Simulation summary

With r2SCAN+rVV10, we obtain for Te-doped t-ZrO2 (P42/nmc, 3.12% Te on cation sites) (stress-free, one quasi-random Zr31TeO64 cell) an average Z*_Born(Te) of 5.65 e, an average Z*_Born(Zr) of 5.46 e and an average Z*_Born(O) of -2.74 e.